First-principles data

Within r²SCAN+rVV10//rev-vdW-DF2, the reaction SiH3Br* → SiH2Br* + H* on Mo(110) (remark: not checked against measurements) is found to have a reaction energy E_rxn, non-interacting separate adsorbates of -0.43 eV.
CH₂C(O)O* + O* -> CHC(O)O* + OH* on Rh (111) was studied in rev-vdW-DF2 (remark: not checked against measurements), where its reaction energy E_rxn, non-interacting separate adsorbates equals 0.55 eV.
Within r²SCAN on r²SCAN+rVV10 geometries, the reaction Si-Si + H2O → Si-OH + H-Si of one molecule with one Si-Si bond in hydrogenated amorphous SiC with 42 atomic percent hydrogen (simulated as Si₄₀C₄₄H₆₀) (averaged over 3 representative bonds) (remark: the same calculation in r2SCAN+rVV10 missed its lab check on reaction energies; the glass is a bond-switching model; many such bonds gave no path) is found to have a reaction energy relative to the gas-phase molecule and the pristine glass (negative = exothermic) of 0.24 eV.
Within RPBE//rev-vdW-DF2, Si(CH₃)₃(OH)(ads) → Si(CH₃)₂(OH)(ads) + CH₃(ads) on Ru(0001) (remark: not checked against measurements) is found to have a reaction energy E_rxn, non-interacting separate adsorbates of -0.21 eV.
Within PBE0-D3(BJ) on r²SCAN+rVV10 geometries, the reaction Si-N + CH3OH → Si-OCH3 + H-N of one molecule with one Si-N bond in amorphous silicon nitride with 20 at.% incorporated H (SiN:H, simulated as Si₄₄N₆₂H₂₆) (at a typical 1.76 Å bond making Si–N–Si angles of 120° and 122°, target Si bonded to 4 N, leaving N to 3 Si) (remark: the same calculation in r2SCAN+rVV10 missed its lab check on reaction energies; the glass is a bond-switching model; the attacked bond doesn't fully break; includes a lasting rearrangement of the glass) is found to have a reaction energy relative to the gas-phase molecule and the pristine glass (negative = exothermic) of 2.15 eV.
the fragmentation of adsorbed CH₂OH into CH₂ and OH adspecies on Si-terminated NiSi₂(111) was studied in RPBE//rev-vdW-DF2 (remark: not checked against measurements), where its reaction energy E_rxn, non-interacting separate adsorbates equals -0.77 eV.
the reaction Ti(Cp)* → Ti(cyclo[CCHCHCHCH])* + H* on Al-terminated Al3Ti(110) was studied in rev-vdW-DF2 (remark: this method puts whole depositions too far uphill), where its reaction energy E_rxn, non-interacting separate adsorbates equals 0.64 eV.
Within r²SCAN+rVV10, the reaction MoO2Cl2 → MoO2Cl* + Cl* at a full inhibitor layer of acetylacetone (enol) (bound by Hacac → C5H7O2* + ½ H2; 2.7 per nm²) on bare tungsten(110) (surface cell area 1.48 nm²) (remark: not checked against measurements) is found to have a reaction energy from the separated reactants to the adsorbed products of -2.66 eV.